Calculated properties

(0001)-oriented α-Al2O3 with a hydroxylated surface (15.3 bridging OH sites/nm²), band of the O-H stretch of hydrogen-bonded OH bonded to two Al (2 modes per cell) at the reacting site before the step O-H* + RuCp2 → O-Ru(C5H5)* + CpH, simulation cell of 1.4 nm²; DFT-PBEsol (remark: not checked against measurements; rough, from few k-points); IR band intensity per simulation cell (sum over both field directions parallel to the surface): 1400 km/mol
the reaction HCOOH* + Cl* → HCOO* + HCl* on Ru(0001) precovered with 5.9 Cl per nm², 1.02 nm² cell; harmonic transition-state theory on rev-vdW-DF2 (remark: this method missed its lab check on clean surfaces' barriers; the saddle is mainly another motion than the bond's breaking); common logarithm of the rate constant of the forward reaction in s⁻¹ per site, at 200 °C and unit coverages: 3.4; common logarithm of the rate constant of the forward reaction in s⁻¹ per site, at 300 °C and unit coverages: 4.9; common logarithm of the rate constant of the forward reaction in s⁻¹ per site, at 400 °C and unit coverages: 6.0; common logarithm of the rate constant of the back reaction in s⁻¹ per site, at 300 °C and unit coverages: 7.2
bare θ-TaN(0001), ending in Ta, Cl atom (in Cl2Mo; bonded to Mo) of reacted MoCl5 (split into Cl2Mo (on Ta) and 3 × Cl (on Ta)), coverage 1.12 per nm²; PBEsol ΔSCF on r²SCAN+rVV10 geometries (remark: not checked against measurements; the surface is metastable, as it has a lower form; other products may be lower); ΔBE(Cl 2p3/2) vs. Cl bonded to H in HCl(g) (adsorbate-free surface work function Φ added): -4.23 eV
GaAs [F-43m], Bi on As's site at the As core of the Lomer edge dislocation, Burgers vector 1/2⟨110⟩, line along ⟨110⟩, glide plane (001), core structure: 5/7 ring, one defect per 16.0 Å of line; HSE06 on r²SCAN geometries (remark: the same calculation in r2SCAN missed its lab check in Si; the crystal between the cell's cores is strongly sheared); defect–dislocation interaction energy, attraction counted as positive, Fermi energy 0.28 eV above the valence band edge: 0.58 eV; defect–dislocation interaction energy, attraction counted as positive, Fermi energy 0.69 eV above the valence band edge: 0.58 eV
the reaction Al(dmap)Cl* → Al(dmap)* + Cl* on Al-terminated Ni2Al3(10-11), dmap: 1-dimethylamino-2-propoxide; RPBE//rev-vdW-DF2 (remark: this method puts whole depositions too far uphill); reaction energy relative to isolated adsorbed species, without coadsorbate interactions: -0.07 eV
the gas-phase oxidative addition Pt(CH3)2(CO)2 + GeH4 → PtH(GeH3)(CH3)2(CO)2; PW6B95-D3(BJ)//ωB97X-D3(BJ) (remark: the same calculation in ωB97M-V missed its lab check on activation energies); ΔH‡(298 K) relative to separated reactants on the singlet surface: 88.3 kJ/mol
diffusive transport of chlorine along the Ir(111)/TiN(111) coincidence interface (TiN terminated by Ti), 16:13 coincidence cell, rotation angle 13.9°, TiN strained by 0.8% and 0.8%; DFT-r2SCAN (remark: this method missed its lab check; an idealized interface); energy of substitutional Cl relative to the lowest-energy Cl configuration there: 0.73 eV; energy difference between the substitutional Cl–vacancy pair on Ir sites and the most stable state of Cl there: 0.00 eV; relative energy of the Cl interstitial or interstitialcy, referenced to the most stable Cl state there: 2.45 eV
platinum silicide (PtSi) [Pnma, #62], free-standing 1.68 nm thick (100) film, 24 atomic layers thick, terminated on each side by Si 0.96 Å above the next Pt plane before relaxation, current in the [010] direction at 300 K; PBEsol + non-self-consistent spin-orbit coupling on rescaled r²SCAN geometries (remark: not checked against measurements); ballistic conductance per unit width for a Fermi level shift of -0.2 eV: 8.97 G₀/nm; ballistic conductance per unit width for a Fermi level shift of -0.1 eV: 7.82 G₀/nm; ballistic conductance per unit width for a Fermi level shift of +0.1 eV: 7.06 G₀/nm; ballistic conductance per unit width for a Fermi level shift of +0.2 eV: 7.35 G₀/nm
Mo(110) (clean), gain peak (mostly the antisymmetric C-H stretch of CH3 bonded to N) in the infrared difference spectrum (after less before, reacting groups only, field normal to the surface, 20 cm-1 line width) of the step NMe2* → MeN=CH2* + H* (earlier: NMe2 is adsorbed alone), simulation cell of 1.1 nm²; r²SCAN+rVV10 (remark: not checked against measurements; the product may have lower forms); gain in integrated IR intensity per cell, taken as that of one line of matching height: 4.4 km/mol
second transition state in the aqueous cleavage of the Zr-O bond of Zr(OH)3-OSi(OH)3 (a cluster model of a silicate of Zr) by HF2⁻, 3 further explicit waters, etchant at 1 mol/L, a path on which the metal first binds the new group; at this point: Zr-F forms; ωB97M-V/SMD//B3LYP-D4; Wiberg index for the partially formed Zr-F bond: 0.10
elementary step Hf(CH3)2* + H* → Hf(CH3)* + CH4* on HfSi(210) with Si termination (b < c < a setting); r²SCAN+rVV10//rev-vdW-DF2 (remark: the same calculation in rev-vdW-DF2 missed its lab check; the saddle is only one stage's, and another may be higher; a lower minimum lies just before the saddle; DFT didn't follow the whole path); energy barrier measured from the isolated adsorbed reactants: 1.02 eV
gas-phase DI process e⁻ + Co(CO)(NO)(N2) → 2e⁻ + Co(NO)(N2)⁺ + CO; CCSD(T)//ωB97X-D3(BJ) (remark: not checked against measurements; some of this molecule's thresholds have a large triples correction); thermochemical threshold at 0 K: 8.68 eV
5-coordinated surface site of GaF3 (01-12), top Ga atom (originally bonded to 5 F) carrying 1 CH3CN, cell area 2.01 nm²; r²SCAN+rVV10; QTAIM charge of the Ga atom: 2.22 e; total Bader charge of the ligands: 0.16 e; Δz of the Ga atom (positive outward): 0.22 angstrom; bond length from the Ga atom to its nearest bonded surface atom: 1.88 angstrom; residual coordination number of the Ga atom to the surface: 5
parallel heterobilayer of CdCl2 on SnSe2 in the AbC CaB stacking, stacking notation starts at the bottom, capitals mark anions, common in-plane lattice imposed on the layers; rev-vdW-DF2 (remark: not checked against measurements; sensitive to the choice of valence shells); interlayer sliding energy measured from the AbC AbC registry: 62.10 meV per unit cell; interlayer distance between facing atomic planes: 3.715 angstrom
one oxygen atom introduced into the amorphous Cu50Ta50 structure, in one cell, at the highest saddle of the easiest endless path, with nearby atoms Ta 1.98, Cu 2.02, Ta 2.06, Ta 2.18, Ta 2.46 Å away, without zero-point energy; PBEsol on rescaled r²SCAN geometries (remark: not checked against measurements; the glass itself settled at a site, which makes this unsure; a most stable site has a host atom moved to another place, and a lower one may have been missed; for H in metallic glasses such barriers are mostly above the measured ones; a learned potential made the glass); diffusion activation energy ED: 2.17 eV
Si–O bond rupture on acid hydrolysis of Si(OH)3-OH with H3O⁺ in aqueous medium, A-type (associative) path, +1 explicit H2O, 1 M etchant; LC-ωPBE-D3(BJ)/SMD//B3LYP-D4 (remark: this method missed its lab check; with so few waters the barrier may be far off); Gibbs energy of activation at 25 °C taken as the largest increase from the reactants or any preceding minimum: 59.3 kJ/mol; log10 of the pseudo-first-order Eyring rate constant per bond in s⁻¹ at 25 °C and 1 mol/L etchant: 2.4